Within PET-MAD-S 1.6 (machine-learned potential), cubic GeMg2Se4 [#227] is found to have a shear modulus (Hill average) of 30.68 GPa, a Young's modulus (Hill average) of 78.58 GPa, an elastic constant C11 of 87.73 GPa, an elastic constant C12 of 45.75 GPa, an elastic constant C44 of 39.56 GPa and a highest zone-centre vibration of the computed cell of 319.3 cm⁻¹.
Within MACE-MPA-0 (machine-learned potential), orthorhombic Ge2HfTaV2 [#63] is found to have a shear modulus (Hill average) of 71.60 GPa, a Young's modulus (Hill average) of 188.6 GPa, a highest zone-centre vibration of the computed cell of 292.5 cm⁻¹, a Poisson's ratio (Hill average) of 0.317, a longitudinal speed of sound in a polycrystal of 5.040 km/s and a transverse speed of sound in a polycrystal of 2.608 km/s.
rhombohedral Ba2CuZn [#160] was studied in MACE-MPA-0 (machine-learned potential), where its shear modulus (Hill average) equals 7.03 GPa, its Young's modulus (Hill average) equals 17.79 GPa, its elastic constant C11 equals 28.85 GPa, its elastic constant C12 equals 7.67 GPa, its elastic constant C13 equals 5.83 GPa and its elastic constant C33 equals 19.70 GPa.
triclinic AsGeSb3SnZn2 [#1] was studied in PET-OMat-S (machine-learned potential), where its shear modulus (Hill average) equals 23.86 GPa, its Young's modulus (Hill average) equals 60.69 GPa, its highest zone-centre vibration of the computed cell equals 223.6 cm⁻¹, its energy of mixing from Zn2Sn2AsSb3 and Zn2Ge2AsSb3 in the C2 structure equals 3.142 meV/atom, its Poisson's ratio (Hill average) equals 0.272 and its longitudinal speed of sound in a polycrystal equals 3.770 km/s.
orthorhombic Cu2IrRh4 [#44] was studied in PET-OMAD-S (machine-learned potential), where its shear modulus (Hill average) equals 118.6 GPa, its Young's modulus (Hill average) equals 308.8 GPa, its highest zone-centre vibration of the computed cell equals 236.2 cm⁻¹, its Poisson's ratio (Hill average) equals 0.302, its longitudinal speed of sound in a polycrystal equals 5.608 km/s and its transverse speed of sound in a polycrystal equals 2.988 km/s.
Within EAM (force field), triclinic Au13Cu2 [#2] is found to have a shear modulus (Hill average) of 18.75 GPa, a Young's modulus (Hill average) of 54.39 GPa, a Poisson's ratio (Hill average) of 0.451, a longitudinal speed of sound in a polycrystal of 3.352 km/s, a transverse speed of sound in a polycrystal of 1.004 km/s and an elastic Debye temperature of 135.2 K.
V3Ru2Fe2 [R-3m] was studied in SevenNet-0 (machine-learned potential), where its shear modulus (Hill average) equals 41.90 GPa, its Young's modulus (Hill average) equals 118.1 GPa, its elastic constant C11 equals 305.5 GPa, its elastic constant C12 equals 181.8 GPa, its elastic constant C13 equals 170.2 GPa and its elastic constant C33 equals 293.2 GPa.
tetragonal Pt4Si [#129] was studied in SevenNet-0 (machine-learned potential), where its shear modulus (Hill average) equals 45.54 GPa, its Young's modulus (Hill average) equals 128.1 GPa, its elastic constant C11 equals 284.4 GPa, its elastic constant C12 equals 210.0 GPa, its elastic constant C13 equals 203.3 GPa and its elastic constant C33 equals 257.0 GPa.
Within DFT (PBEsol), CsAlBiH [P3m1] is found to have a shear modulus (Hill average) of 14.37 GPa, a Young's modulus (Hill average) of 35.94 GPa, an elastic constant C11 of 58.18 GPa, an elastic constant C12 of 18.34 GPa, an elastic constant C13 of 12.03 GPa and an elastic constant C33 of 29.41 GPa.
Within PET-OMAD-S (machine-learned potential), CdZn2STe2 [Imm2] is found to have a shear modulus (Hill average) of 21.06 GPa, a Young's modulus (Hill average) of 55.63 GPa, a Poisson's ratio (Hill average) of 0.321, a longitudinal speed of sound in a polycrystal of 3.817 km/s, a transverse speed of sound in a polycrystal of 1.960 km/s and an elastic Debye temperature of 218.4 K.
Within MACE-MPA-0 (machine-learned potential), tetragonal CoNi3Pt [#107] is found to have a shear modulus (Hill average) of 93.75 GPa, a Young's modulus (Hill average) of 245.6 GPa, an elastic constant C11 of 369.7 GPa, an elastic constant C12 of 109.1 GPa, an elastic constant C13 of 174.1 GPa and an elastic constant C33 of 282.8 GPa.
orthorhombic AsGa2In2P3 [#35] was studied in r2SCAN meta-GGA, where its shear modulus (Hill average) equals 41.58 GPa, its Young's modulus (Hill average) equals 104.9 GPa, its Poisson's ratio (Hill average) equals 0.261, its Vickers hardness (empirical estimate) equals 6.278 GPa, its longitudinal speed of sound in a polycrystal equals 5.207 km/s and its transverse speed of sound in a polycrystal equals 2.961 km/s.